Calculated properties

Crystal	Symmetry	Theory	ΔH<sub>f</sub> [eV per atom]	experiment
CrUO4	Pbcn	r²SCAN+U	-3.0	-
Sr<sub>2</sub>CaAg<sub>9</sub>	R-3m	DFT-r2SCAN	-0.2	-
Ag<sub>4</sub>Cu<sub>3</sub>F<sub>10</sub>	I4/mmm	DFT-r2SCAN	-1.5	-
Y<sub>3</sub>Pd<sub>2</sub>Au	Cmmm	DFT-r2SCAN	-0.9	-
Ti₂MnNiLi₂O₈	No. 12	r²SCAN+U	-2.5	-
SrPdPtBi<sub>2</sub>	P2<sub>1</sub>/m	r²SCAN+rVV10	-0.6	-
Ca7Rh20B14	Fmmm	DFT-r2SCAN	-0.7	-
Hf<sub>3</sub>AlB<sub>8</sub>	P6/mmm	DFT-r2SCAN	-0.8	-
AgZn<sub>4</sub>Ga<sub>4</sub>	I4/mmm	DFT-r2SCAN	0.1	-
FrBaTaS<sub>4</sub>	P2<sub>1</sub>/m	r²SCAN+rVV10	-1.7	-
Sc<sub>5</sub>TiPd<sub>6</sub>	Immm	DFT-r2SCAN	-0.8	-
Ac5U2S12	C2/m	r²SCAN+rVV10	-2.2	-
Pu<sub>2</sub>Cl<sub>2</sub>F<sub>3</sub>	C2/m	r²SCAN+U	-3.4	-
YFe<sub>5</sub>B<sub>2</sub>	Immm	DFT-r2SCAN	-0.2	-
TiCr<sub>5</sub>P<sub>3</sub>	P2<sub>1</sub>/m	DFT-r2SCAN	-0.5	-
Re3Pd	P63/mmc	DFT-r2SCAN	-0.1	-
CrCmOTe<sub>2</sub>	C2/m	DFT-r2SCAN	-1.7	-
La<sub>2</sub>AuAs<sub>2</sub>O	C2/m	DFT-r2SCAN	-1.9	-
Co<sub>3</sub>FeSe<sub>4</sub>	Cm	DFT-r2SCAN	-0.3	-
C12H20N10O6Zn	P-1	r²SCAN+rVV10	-0.3	-
Zr<sub>2</sub>Te<sub>3</sub>Se	P-3m1	r²SCAN+rVV10	-1.2	-
ScRhSn<sub>2</sub>	Cmcm	DFT-r2SCAN	-0.6	-
NbBr2Cl2	Immm	r²SCAN+rVV10	-1.3	-
TiMo2CoP4	P-3m1	DFT-r2SCAN	-0.8	-
Ce3Ir2Cu2Si4	Immm	DFT-r2SCAN	-0.9	-
K<sub>3</sub>NbO<sub>3</sub>S	P2<sub>1</sub>/m	DFT-r2SCAN	-2.2	-
ScTi<sub>3</sub>Ga<sub>4</sub>	Pmma	DFT-r2SCAN	-0.5	-
Na<sub>2</sub>Ag<sub>2</sub>NpSe<sub>4</sub>	C2/m	DFT-r2SCAN	-1.1	-
Y<sub>6</sub>AsSe<sub>5</sub>	C2/m	DFT-r2SCAN	-2.0	-
La2(SeO4)3	R-3c	DFT-r2SCAN	-1.7	La2(SeO4)3 (phase not stated): formation enthalpy -688.2 kcal/mol (298 K)
La2RuAg	P2/m	DFT-r2SCAN	-0.3	-
Sc<sub>2</sub>CoGa<sub>8</sub>	P4/mmm	DFT-r2SCAN	-0.5	-